| formula | space group | case | method | remark | low-field Hall coefficient R_0 for H ∥ a at T = 295 K [×10⁻¹⁰ m³/C] | R_H (ordinary, B → 0, B ∥ c, T = 295 K, negative if electron-like) [×10⁻¹⁰ m³/C] | direction-averaged ordinary low-field Hall coefficient R_H at 295 K (negative for electrons) [×10⁻¹⁰ m³/C] |
|---|---|---|---|---|---|---|---|
| hexagonal HfMo2 | No. 194 | relaxed using the r2SCAN functional | PBEsol + Boltzmann transport with a constant relaxation time | the same calculation in r2SCAN missed its lab check on Hall coefficients for a constant mean free path | -0.295 | 5.31 | 1.57 |